Calculated properties

Ba2ZnCoO4 [Pmma] / r²SCAN+U / magnetic moment 0.00 μB per atom
V-Mn-Fe compound V4MnFe3 [P-4m2], (210)-oriented surface / DFT (r2SCAN) / work function 4.19 eV
Gd2MoO5 [C2/m] / DFT (r2SCAN) / density 7.47 g/cm³ / energy above competing phases 17 meV/atom / cohesive energy 6.66 eV/atom / states at Fermi level 0.09 per eV per atom
ZrTiCrMn3 [P63mc], (10-10) surface / DFT (r2SCAN) / surface energy 1.90 J/m²
Nb6Mn6Ge4BAs [P-62m] / DFT (r2SCAN) / largest atomic moment 3.09 μB / magnetisation 0.00 T / size of the spin polarisation at Fermi level 0.00 % / lead of parallel spins over the best other order -32 meV per magnetic atom
HgCdTeSe [R3m] / r²SCAN+rVV10 / volume 31.6 Å³ per atom
PtHfIrO6 [Pmn21] / DFT (r2SCAN) / density 10.77 g/cm³ / energy above competing phases 36 meV/atom / cohesive energy 5.78 eV/atom / states at Fermi level 0.11 per eV per atom
Hg3Cd4Te6I2 [Cm] / r²SCAN+rVV10 / calculated band gap 1.17 eV
Au2IrO3 [P2] / DFT (r2SCAN) / volume 13.4 Å³ per atom
copper iron gold fluoride (CuFe2Au2F14) [P-1] / r²SCAN+rVV10 / volume 15.2 Å³ per atom
chromium arsenide (Cr2As) [P4/nmm] / r²SCAN+rVV10 / magnetic moment 0.00 μB per atom
manganese vanadium nitride (MnV11N6) [Cm] / DFT (r2SCAN) (remark: the magnetic order is undecided) / largest atomic moment 2.66 μB / magnetisation 0.14 T / size of the spin polarisation at Fermi level 11 % / lead of parallel spins over the best other order -1 meV per magnetic atom